Computed values

At the r2SCAN meta-GGA level, a (210)-oriented MnFeCo$_2$ surface (space group Fm$\bar{3}$m) shows a work function of 4.13 eV.
At the r2SCAN meta-GGA level, a (210)-oriented La$_3$CuN$_3$ surface (space group P4/mmm) shows a work function of 2.18 eV.
At the r2SCAN meta-GGA level, the (102) surface of BeP2 (space group I41/amd) shows a work function of 5.29 eV.
At the r2SCAN meta-GGA level, the (111) surface of Zr2NiP (space group P21/m) (no spin) shows a work function of 3.79 eV.
According to r2SCAN meta-GGA, the (015) surface of Fe4Ni5Zn (space group Pmmm) has a work function of 4.87 eV.
At the r2SCAN+rVV10 level, a (010)-oriented LaSn$_2$ surface (space group Cmmm) shows a work function of 3.24 eV.
According to r2SCAN meta-GGA, a (332)-oriented Mo$_2$Si surface (space group I4/mcm) has a work function of 4.38 eV.
At the r2SCAN meta-GGA level, the (30-32) surface of Pd2As (space group P-62m) shows a work function of 4.75 eV.